First-principles data

1. hexagonal AgCu<sub>2</sub>Sn<sub>2</sub> in P-6m2, using the PdCu<sub>2</sub>Sn<sub>2</sub> cell parameters: LDA DOS near E<sub>F</sub> (about ±0.2 eV) 0.367 states/eV per atom
2. orthorhombic Zr<sub>2</sub>Ni<sub>2</sub>Sn in Cmmm: OFR2 calculated energy band gap 0.00 eV
3. triclinic Pb<sub>2</sub>HfZrO<sub>6</sub> in P1, at 3 gigapascals: HSE06 calculated E<sub>g</sub> (direct) 3.858 eV
4. tetragonal CoNi<sub>3</sub> in I4/mmm: r²SCAN (remark: without LO-TO splitting) highest Γ-point phonon frequency 280 cm^-1
5. tetragonal K<sub>2</sub>Mg<sub>2</sub>PBi in P4mm: LDA enthalpy of formation -0.61 eV/atom
6. trigonal Sn<sub>7</sub>Ge<sub>4</sub>Si in P3m1: HSE06 (remark: doubtful: it includes the strain energy of another functional's geometry) enthalpy of formation 0.10 eV/atom
7. cubic AgLa in Pm-3m, using the MgLa cell parameters: r²SCAN-L DOS near E<sub>F</sub> (about ±0.2 eV) 1.052 states/eV per atom, average v<sub>F</sub> 4.289 10⁵ m/s
8. rhombohedral TaTi<sub>2</sub>N<sub>3</sub> in R32: PET-OMat-S (machine-learned potential) C<sub>44</sub> 161.0 GPa, Poisson's ratio ν<sub>H</sub> in the Hill approximation 0.220, longitudinal sound velocity v<sub>l</sub> (polycrystalline) 7.837 km/s, speed of sound (shear waves, polycrystal) 4.694 km/s, Debye temperature from elastic wave velocities 713.3 K
9. Pb4Se3S in Cm, on the lattice of Sn4Se3S: LDA calculated energy band gap 0.82 eV
10. orthorhombic WNi<sub>2</sub> in Immm, (001) in-plane biaxial strain of -1%: r²SCAN+rVV10 V/N 11.9 Å^3/atom
11. monoclinic InAl<sub>3</sub>AsPSb<sub>2</sub> in Cm: GGA-PBEsol hole conductivity effective mass (directional harmonic mean) 0.203 mₑ, G<sub>VRH</sub> 29.78 GPa, polycrystalline Young's modulus (Hill) 76.64 GPa, maximum phonon frequency at Γ (simulation cell) 375.0 cm^-1, alloy formation enthalpy from the Cm parent compounds InAl<sub>3</sub>As<sub>2</sub>Sb<sub>2</sub> and InAl<sub>3</sub>P<sub>2</sub>Sb<sub>2</sub> 5.004 meV/atom, Poisson's ratio ν<sub>H</sub> in the Hill approximation 0.287
12. trigonal PdInSb in P3m1: HSEsol+SOC DOS near E<sub>F</sub> (about ±0.2 eV) 0.337 states/eV per atom, average v<sub>F</sub> 10.38 10⁵ m/s
13. orthorhombic Ga<sub>2</sub>Al<sub>4</sub>P<sub>3</sub>As<sub>3</sub> in Pmm2: revTPSS (remark: doubtful) electron band mass 0.32 mₑ
14. tetragonal Ge<sub>4</sub>AsP<sub>3</sub> in I4mm: GGA-PBEsol C<sub>33</sub> 147.0 GPa, C<sub>44</sub> 34.38 GPa, maximum phonon frequency at Γ (simulation cell) 320.8 cm^-1, alloy formation enthalpy from the I4mm parent compounds GeP and GeAs 10.56 meV/atom, Poisson's ratio ν<sub>H</sub> in the Hill approximation 0.219, longitudinal sound velocity v<sub>l</sub> (polycrystalline) 5.538 km/s
15. hexagonal Au<sub>5</sub>In in P-6m2: r²SCAN calculated density 16.58 g/cm³, ⟨d<sub>NN</sub>⟩ 2.914 angstrom, a 2.997 angstrom, cell length c 14.16 angstrom, mean distance between the gold site and the 12 closest atoms 2.957 angstrom
16. tetragonal YRu<sub>2</sub>GeSi in I4mm, under biaxial strain of +3% in the (001) plane, other dimensions fixed: PET-OMat-S (machine-learned potential) E(ε) − E(0) 30.75 meV/atom, mean biaxial stress (tension positive) 8.935 GPa